Simulation summary

| crystal | case | functional | final-state length of the newly formed Ge–Br bond [angstrom] | final-state length of the newly formed Ge–H bond [angstrom] |
|---|---|---|---|---|
| Ge(100)-2×1 with the dangling bond of every dimer atom saturated by one Br | etch step (*Ge)2(*GeBr)GeBr + HBr(g) → (*Ge)(*GeBr)GeBr2 + *GeH (HBr breaking the Ge-Ge back bond), 1.28 nm² surface cell | r²SCAN+rVV10 | 2.31 | 1.54 |